[transition-state theory on optB88-vdW//r²SCAN+rVV10 (no better than guessing on published processes)] clean W(110) compared with amorphous SiO2 with an OH density of 4.1 nm⁻², initial uptake of triethylaluminium with no inhibitor, p_precursor = 10 Pa (remark: r2SCAN+rVV10 missed its lab check on sticking probabilities; first steps on ideal surfaces, not a film's selectivity; one patch of a glass that a learned potential made; the slab has a lower form; this approach missed its lab check on selectivity; uptake on W(110) may be too high): log10 of the uptake rate on W(110) over that on SiO2 (150 °C) = 0.0, log10 of the uptake rate on W(110) over that on SiO2 (250 °C) = 0.0, log10 of the uptake rate on W(110) over that on SiO2 (350 °C) = 0.0